Simulation summary

| Compound | Symmetry | Theory | DOS at E_F [per eV per atom] |
|---|---|---|---|
| monoclinic Sc₄AsP₂Se | P2/m, no. 10 | DFT (r2SCAN) | 0.23 |
| tetragonal Na₅Au₃ | I4/mcm, no. 140 | DFT (r2SCAN) | 0.29 |
| InZr5S8 | C2/m | DFT (r2SCAN) | 0.54 |
| trigonal Ba₂RhAgIn₆ | P-3m1, no. 164 | DFT (r2SCAN) | 0.56 |